* SiCl2CH3 adsorbed on Ir(111): rev-vdW-DF2 closest Si(ads)–Ir(surf) contact 2.30 Å, closest Cl(ads)–Ir(surf) contact 2.49 Å, r(C–H) within the adsorbate 1.10 Å, r(C–Si) within the adsorbate 1.87 Å, d$_{max}$(Si-Cl) within the adsorbate 2.23 Å